crystal & functional & segregation energy per defect [eV] & grain boundary formation energy [J m⁻²] \\
\hline
H-decorated Σ7(123) GB in W (interstitial position 2) & r²SCAN (VASP, on a learned potential's structure, coarse mesh, grain ang: 16, relaxed ang: 12) & -0.96 & 1.72 \\